Simulation summary

r²SCAN+rVV10, with HSE06's ε∞ gives MgMnS2 (Pmn21) a static dielectric constant ε0 of 6.9.